First-principles data

We ran HSE06 on r2SCAN geometries on an O atom (bonded to 1 In and 2 Ga; 3.11 Å from the defect) at an O vacancy (charge 0; the missing O was bonded to 1 In and 2 Ga; nearest metals Ga at 1.5 Å, In at 1.5 Å, Ga at 2.5 Å, Ga at 3.3 Å and In at 3.4 Å) in amorphous InGaO_x (In/Ga = 1/2) (remark: such values missed their lab check; a learned potential made the glass) and found that its oxygen-17 quadrupolar coupling C_Q is 5.78 MHz.
We ran LAK on r2SCAN geometries on an O atom (bonded to 1 In and 2 Ga at 1.87 to 2.21 Å) in amorphous In-Ga-Zn-O (In:Ga:Zn = 3:2:1) (pristine, quenched model 7) (remark: such values missed their lab check; a learned potential made the glass) and found that its oxygen-17 quadrupolar coupling C_Q is 5.30 MHz.
When an O atom (bonded to 3 Ga; 3.04 Å from the defect) at interstitial H (charge -1; as H on metal; nearest metals Ga at 1.5 Å, Ga at 2.7 Å, Ga at 2.8 Å, Ga at 3.2 Å and Zn at 3.4 Å) in amorphous GaZnO_x (Ga/Zn = 5/1) is calculated with r²SCAN (remark: such values missed their lab check; a learned potential made the glass; usually not the lowest form at this charge), the oxygen-17 quadrupolar coupling C_Q is 5.62 MHz and the EFG asymmetry parameter η is 0.28.
We ran r2SCAN with semicore states on an O atom (bonded to 1 In, 1 Ga and 2 Zn at 1.88 to 2.23 Å) in amorphous In-Ga-Zn-O (In:Ga:Zn = 2:1:1) (pristine, quenched model 8) (remark: such values missed their lab check; a learned potential made the glass) and found that its oxygen-17 quadrupolar coupling C_Q is 4.01 MHz.
When an O atom (bonded to 3 Ga at 1.81 to 2.00 Å) in amorphous InGaO_x (In/Ga = 1/5) (pristine, quenched model 7) is calculated with LAK on r2SCAN geometries (remark: such values missed their lab check; a learned potential made the glass), the oxygen-17 quadrupolar coupling C_Q is 4.78 MHz.
When an O atom (bonded to 2 Ga and 1 Zn; 2.76 Å from the defect) at interstitial H (charge +1; as a hydroxyl; nearest metals Ga at 2.3 Å, Ga at 2.5 Å, Ga at 2.5 Å, Ga at 2.7 Å and Zn at 2.8 Å) in amorphous GaZnO_x (Ga/Zn = 2/1) is calculated with LAK on r2SCAN geometries (remark: such values missed their lab check; a learned potential made the glass; includes a lasting rearrangement of the glass), the oxygen-17 quadrupolar coupling C_Q is 4.78 MHz.
When an O atom (bonded to 2 Ga and 1 Zn; 3.96 Å from the defect) at an O vacancy holding one H (charge -1; as H on metal; the missing O was bonded to 2 Ga and 1 Zn; nearest metals Ga at 1.5 Å, Ga at 1.7 Å, Zn at 2.1 Å, Zn at 3.2 Å and Zn at 3.4 Å) in amorphous In-Ga-Zn oxide (In:Ga:Zn = 1:1:2) is calculated with r²SCAN (remark: such values missed their lab check; a learned potential made the glass; metals trap two of the electrons, and in HSE06 such forms are almost never as stable as charge +1), the oxygen-17 quadrupolar coupling C_Q is 5.77 MHz and the EFG asymmetry parameter η is 0.29.
When an O atom (bonded to 1 In and 3 Zn at 1.96 to 2.30 Å) in amorphous In-Zn oxide (In:Zn = 1:3) (defect-free, quenched sample 5) is calculated with LAK on r2SCAN geometries (remark: such values missed their lab check; a learned potential made the glass), the oxygen-17 quadrupolar coupling C_Q is 2.32 MHz.